{"compound": "CH3CH2I adsorbed on Mo(110) precovered with 8.9 Cl per nm²", "system": "1.12 nm² cell", "method": "rev-vdW-DF2", "remark": "this method missed its lab check on clean surfaces", "ΔE_ads (negative for stable adsorption) [eV]": -0.32}
{"compound": "TaF5 adsorbed on Al-terminated Al3Ta(110) precovered with 17.9 Ta per nm²", "system": "1.4 nm² cell", "method": "RPBE//rev-vdW-DF2", "remark": "the same calculation in rev-vdW-DF2 missed its lab check on clean surfaces; an adsorbed state may be short-lived; it may split as it lands", "ΔE_ads (negative for stable adsorption) [eV]": -2.93, "adsorption energy penalty vs. the clean surface (positive = weaker binding) [eV]": -2.05}
{"compound": "adsorbed CH3CO2H on the bare (110) facet of InAs", "system": "intact molecule, surface coverage 0.64 nm^-2", "method": "HSE06-D3//r2SCAN+rVV10", "remark": "the same calculation in r2SCAN+rVV10 missed its lab check", "binding energy to the surface (negative if bound) [eV]": -1.02}
{"compound": "PH3(ads) on clean Ru(10-10)", "system": "intact molecule, surface coverage 1.09 nm^-2", "method": "r2SCAN+rVV10", "remark": "this method missed its lab check; at best metastable, as a reacted form is lower in r2SCAN+rVV10", "binding energy to the surface (negative if bound) [eV]": -1.92}
{"compound": "SiH4 on silicon-terminated tetragonal MoSi2(112) with a pre-existing CO coverage of 9.7 per nm²", "system": "slab cell with a surface area of 1.24 nm²", "method": "optB88-vdW//rev-vdW-DF2", "remark": "the same calculation in rev-vdW-DF2 missed its lab check on clean surfaces; the surface itself rearranges; an adsorbed state may be short-lived; the layer has a lower arrangement that the search missed; may include a further rebuilding of the surface", "ΔE_ads (negative for stable adsorption) [eV]": -0.49, "adsorption energy penalty vs. the clean surface (positive = weaker binding) [eV]": -0.21}
{"compound": "CHCCHCCO* on Rh(100)", "method": "r2SCAN+rVV10//rev-vdW-DF2", "remark": "the same calculation in rev-vdW-DF2 missed its lab check", "ΔE_ads (negative for stable adsorption) [eV]": -6.51, "formation energy relative to CH4(g), H2O(g) and H2(g) [eV]": 5.75}
{"compound": "XeF2 adsorbed on amorphous HfO2 with 6.7 F per nm²", "system": "coverage 0.84 per nm², intact", "method": "ωB97M-V//r2SCAN+rVV10", "remark": "not checked against measurements; one small patch, and a learned potential made the glass; the surface is metastable, as it has a lower form; at best metastable, as a reacted form is lower in r2SCAN+rVV10", "binding energy to the surface (negative if bound) [eV]": -1.15}
{"compound": "Ir(Me-amd)(CO)2 adsorbed on Ir(111) precovered with 5.6 NH per nm²", "system": "1.61 nm² cell, Me-amd: N,N'-dimethylacetamidinate", "method": "RPBE//rev-vdW-DF2", "remark": "the same calculation in rev-vdW-DF2 missed its lab check on clean surfaces; the layer has a lower arrangement that the search missed; the search may have missed a lower arrangement of the layer", "ΔE_ads (negative for stable adsorption) [eV]": 0.50}
{"compound": "CHF3 on hydroxylated β-Ga2O3(010) with 5.8 nm⁻² terminal and 5.8 nm⁻² bridging OH", "system": "intact molecule, surface coverage 0.73 nm^-2", "method": "HSE06-D3//r2SCAN+rVV10", "remark": "not checked against measurements", "binding energy to the surface (negative if bound) [eV]": -0.42}
{"compound": "SiH2I2 adsorbed on the Si-terminated Mo3Si(110) surface precovered with 8.9 Si atoms/nm²", "system": "slab cell with a surface area of 1.35 nm²", "method": "optB88-vdW//rev-vdW-DF2", "remark": "the same calculation in rev-vdW-DF2 missed its lab check on clean surfaces", "ΔE_ads (negative for stable adsorption) [eV]": -0.76}
{"compound": "B2H6 adsorbed on a free monolayer of WSe2", "system": "coverage 0.66 per nm², intact", "method": "HSE06-D3//r2SCAN+rVV10", "remark": "not checked against measurements", "binding energy to the surface (negative if bound) [eV]": -0.35}
{"compound": "CH4 adsorbed on α-cristobalite SiO2(101) with 4.9 OCH3 per nm²", "system": "coverage 0.61 per nm², intact", "method": "r2SCAN+rVV10", "remark": "not checked against measurements", "binding energy to the surface (negative if bound) [eV]": -0.14}